Computed values

With LAK on r2SCAN geometries, we obtain for an In atom (bonded to 5 O; 3.59 Å from the defect) at an O vacancy holding one H (charge -1; as H on metal; the missing O was bonded to 2 In, 1 Ga and 1 Zn; nearest metals Ga at 1.8 Å, Zn at 1.9 Å, In at 2.3 Å, In at 3.5 Å and In at 3.6 Å) in amorphous InGaZnO₄ generated with a cooling rate of 270 K/ps (remark: such values missed their lab check, which had only other elements; a learned potential made the glass; metals trap two of the electrons, and in HSE06 such forms are almost never as stable as charge +1; includes a lasting rearrangement of the glass) a quadrupole coupling C_Q of ¹¹⁵In of -137 MHz.